Computed values

According to DFT-r2SCAN, Cu14AuZn (Amm2, orthorhombic) has a nearest neighbours (Cu–Cu) of 2.50 Å, a nearest neighbours (Cu–Zn) of 2.56 Å and a nearest neighbours (Cu–Au) of 2.57 Å.
At the DFT-r2SCAN level, ZnMnSeS (R3m, rhombohedral) shows a nearest neighbours (Zn–S) of 2.34 Å, a nearest neighbours (Mn–S) of 2.41 Å and a nearest neighbours (Zn–Se) of 2.45 Å.
According to DFT-r2SCAN, NaSCN (Pnma) has a nearest neighbours (C–N) of 1.18 Å, a nearest neighbours (C–S) of 1.63 Å and a nearest neighbours (Na–N) of 2.42 Å.
According to DFT-r2SCAN, Li2PbRh2O6 (C2/m, monoclinic) has a nearest neighbours (Li–O) of 2.01 Å, a nearest neighbours (Rh–O) of 2.04 Å and a nearest neighbours (Pb–O) of 2.17 Å.
At the r2SCAN+rVV10 level, C9H12O3 (P-1) shows a nearest neighbours (C–H) of 1.09 Å and a nearest neighbours (C–O) of 1.21 Å.
At the DFT-r2SCAN level, BiGaTeO6 (P-31c) shows a nearest neighbours (Te–O) of 1.93 Å, a nearest neighbours (Ga–O) of 1.98 Å and a nearest neighbours (Bi–O) of 2.39 Å.
According to r2SCAN+rVV10, Zn2P2S6 (C2/m, monoclinic) has a nearest neighbours (P–S) of 2.03 Å and a nearest neighbours (Zn–S) of 2.55 Å.
According to r2SCAN+rVV10, Ag4PbCl6 (Cm, monoclinic) has a nearest neighbours (Ag–Cl) of 2.51 Å and a nearest neighbours (Pb–Cl) of 2.86 Å.
According to DFT-r2SCAN, Hf4Cu2S (C2/m, monoclinic) has a nearest neighbours (Cu–Cu) of 2.44 Å and a nearest neighbours (Hf–S) of 2.47 Å.
At the r2SCAN+rVV10 level, CuIBr5 (P-1, triclinic) shows a nearest neighbours (Cu–Br) of 2.39 Å and a nearest neighbours (I–Br) of 2.62 Å.
At the r2SCAN+rVV10 level, LiAg2PdBr6 (P1, triclinic) shows a nearest neighbours (Li–Br) of 2.47 Å, a nearest neighbours (Pd–Br) of 2.48 Å and a nearest neighbours (Ag–Br) of 2.60 Å.
According to r2SCAN+U, BaLuCuFeO5 (P4mm, tetragonal) has a nearest neighbours (Fe–O) of 1.85 Å, a nearest neighbours (Cu–O) of 1.93 Å, a nearest neighbours (Lu–O) of 2.34 Å and a nearest neighbours (Ba–O) of 2.75 Å.